Task: estimate the a learned potential, on slabs that it relaxed and DFT didn't result for B6 Hf4 In2 N2 Pb1 Ti3 in P3m1 (face: (1 1 0)).
Answer: Wulff-averaged surface energy from slabs optimized by a machine learning interatomic potential without DFT relaxation 1.20 J m⁻², area fraction of the dominant facet family in the Wulff shape (MLIP-relaxed slabs, no DFT relaxation) 67 %, Wulff shape flatness (MLIP-relaxed slabs, no DFT relaxation) 3.82, elongation of the Wulff construction from slabs optimized with a machine learning interatomic potential but not with DFT 1, Wulff particle sphericity Ψ (surface slabs relaxed by a machine-learning force field, not DFT) 0.69 and area fraction of {110} facets in the Wulff shape (MLIP-relaxed slabs, no DFT relaxation) 11 %

Q: What does a learned potential, on slabs that it relaxed and DFT didn't give for Ca1 O3 Rh1 in P2_1/m?
A: The Wulff-averaged surface energy from slabs optimized by a machine learning interatomic potential without DFT relaxation is 1.53 J m⁻², the area fraction of the dominant facet family in the Wulff shape (MLIP-relaxed slabs, no DFT relaxation) is 11 %, the Wulff shape flatness (MLIP-relaxed slabs, no DFT relaxation) is 1.1, the elongation of the Wulff construction from slabs optimized with a machine learning interatomic potential but not with DFT is 1.21 and the Wulff particle sphericity Ψ (surface slabs relaxed by a machine-learning force field, not DFT) is 0.95.

Task: estimate the a learned potential, on slabs that it relaxed and DFT didn't result for ordered Zr2Se0.5S0.5 in P4mm.
Answer: Wulff-averaged surface energy from slabs optimized by a machine learning interatomic potential without DFT relaxation 0.94 J m⁻², area fraction of the dominant facet family in the Wulff shape (MLIP-relaxed slabs, no DFT relaxation) 58 %, Wulff shape flatness (MLIP-relaxed slabs, no DFT relaxation) 2.68, elongation of the Wulff construction from slabs optimized with a machine learning interatomic potential but not with DFT 1 and Wulff particle sphericity Ψ (surface slabs relaxed by a machine-learning force field, not DFT) 0.74

Task: estimate the a learned potential, on slabs that it relaxed and DFT didn't result for Cu2 P4 Sn2 Sr3 in R-3m.
Answer: Wulff-averaged surface energy from slabs optimized by a machine learning interatomic potential without DFT relaxation 0.55 J m⁻², area fraction of the dominant facet family in the Wulff shape (MLIP-relaxed slabs, no DFT relaxation) 51 %, Wulff shape flatness (MLIP-relaxed slabs, no DFT relaxation) 2.28, elongation of the Wulff construction from slabs optimized with a machine learning interatomic potential but not with DFT 1 and Wulff particle sphericity Ψ (surface slabs relaxed by a machine-learning force field, not DFT) 0.78

Task: estimate the a learned potential, on slabs that it relaxed and DFT didn't result for Ba5 O15 Ti4 in C2/m.
Answer: Wulff-averaged surface energy from slabs optimized by a machine learning interatomic potential without DFT relaxation 0.78 J m⁻², area fraction of the dominant facet family in the Wulff shape (MLIP-relaxed slabs, no DFT relaxation) 54 %, Wulff shape flatness (MLIP-relaxed slabs, no DFT relaxation) 2.09, elongation of the Wulff construction from slabs optimized with a machine learning interatomic potential but not with DFT 1.06 and Wulff particle sphericity Ψ (surface slabs relaxed by a machine-learning force field, not DFT) 0.80

Q: What does a learned potential, on slabs that it relaxed and DFT didn't give for Ba4 Nb12 O19 in I4/mmm?
A: The Wulff-averaged surface energy from slabs optimized by a machine learning interatomic potential without DFT relaxation is 1.08 J m⁻², the area fraction of the dominant facet family in the Wulff shape (MLIP-relaxed slabs, no DFT relaxation) is 56 %, the Wulff shape flatness (MLIP-relaxed slabs, no DFT relaxation) is 2.5, the elongation of the Wulff construction from slabs optimized with a machine learning interatomic potential but not with DFT is 1 and the Wulff particle sphericity Ψ (surface slabs relaxed by a machine-learning force field, not DFT) is 0.76.

Q: What does a learned potential, on slabs that it relaxed and DFT didn't give for Ca1 Ni4 O8 in R-3m (face: (0 0 1))?
A: The Wulff-averaged surface energy from slabs optimized by a machine learning interatomic potential without DFT relaxation is 1.12 J m⁻², the area fraction of the dominant facet family in the Wulff shape (MLIP-relaxed slabs, no DFT relaxation) is 55 %, the Wulff shape flatness (MLIP-relaxed slabs, no DFT relaxation) is 1.25, the elongation of the Wulff construction from slabs optimized with a machine learning interatomic potential but not with DFT is 1, the Wulff particle sphericity Ψ (surface slabs relaxed by a machine-learning force field, not DFT) is 0.90 and the area fraction of {001} facets in the Wulff shape (MLIP-relaxed slabs, no DFT relaxation) is 2 %.

Q: What does a learned potential, on slabs that it relaxed and DFT didn't give for La3 Sb2 Te3 in P6_3/mcm (face: (0 0 1))?
A: The Wulff-averaged surface energy from slabs optimized by a machine learning interatomic potential without DFT relaxation is 0.48 J m⁻², the area fraction of the dominant facet family in the Wulff shape (MLIP-relaxed slabs, no DFT relaxation) is 70 %, the Wulff shape flatness (MLIP-relaxed slabs, no DFT relaxation) is 1, the elongation of the Wulff construction from slabs optimized with a machine learning interatomic potential but not with DFT is 1.37, the Wulff particle sphericity Ψ (surface slabs relaxed by a machine-learning force field, not DFT) is 0.85 and the area fraction of {001} facets in the Wulff shape (MLIP-relaxed slabs, no DFT relaxation) is 27 %.

Task: estimate the a learned potential, on slabs that it relaxed and DFT didn't result for Mg1 Te1 in Pa-3.
Answer: Wulff-averaged surface energy from slabs optimized by a machine learning interatomic potential without DFT relaxation 0.43 J m⁻², area fraction of the dominant facet family in the Wulff shape (MLIP-relaxed slabs, no DFT relaxation) 56 %, Wulff shape flatness (MLIP-relaxed slabs, no DFT relaxation) 1, elongation of the Wulff construction from slabs optimized with a machine learning interatomic potential but not with DFT 1 and Wulff particle sphericity Ψ (surface slabs relaxed by a machine-learning force field, not DFT) 0.93

Task: estimate the a learned potential, on slabs that it relaxed and DFT didn't result for ordered ZrSe0.5S0.5 in P4_2/n.
Answer: Wulff-averaged surface energy from slabs optimized by a machine learning interatomic potential without DFT relaxation 0.73 J m⁻², area fraction of the dominant facet family in the Wulff shape (MLIP-relaxed slabs, no DFT relaxation) 37 %, Wulff shape flatness (MLIP-relaxed slabs, no DFT relaxation) 1, elongation of the Wulff construction from slabs optimized with a machine learning interatomic potential but not with DFT 1.14 and Wulff particle sphericity Ψ (surface slabs relaxed by a machine-learning force field, not DFT) 0.89

Task: estimate the a learned potential, on slabs that it relaxed and DFT didn't result for Ca3 Gd10 S24 Zr3 in P2/m.
Answer: Wulff-averaged surface energy from slabs optimized by a machine learning interatomic potential without DFT relaxation 0.58 J m⁻², area fraction of the dominant facet family in the Wulff shape (MLIP-relaxed slabs, no DFT relaxation) 39 %, Wulff shape flatness (MLIP-relaxed slabs, no DFT relaxation) 1.68, elongation of the Wulff construction from slabs optimized with a machine learning interatomic potential but not with DFT 1.13 and Wulff particle sphericity Ψ (surface slabs relaxed by a machine-learning force field, not DFT) 0.82

Q: What does a learned potential, on slabs that it relaxed and DFT didn't give for O15 Ti13 in Pm-3n?
A: The Wulff-averaged surface energy from slabs optimized by a machine learning interatomic potential without DFT relaxation is 1.38 J m⁻², the area fraction of the dominant facet family in the Wulff shape (MLIP-relaxed slabs, no DFT relaxation) is 100 %, the Wulff shape flatness (MLIP-relaxed slabs, no DFT relaxation) is 1, the elongation of the Wulff construction from slabs optimized with a machine learning interatomic potential but not with DFT is 1 and the Wulff particle sphericity Ψ (surface slabs relaxed by a machine-learning force field, not DFT) is 0.81.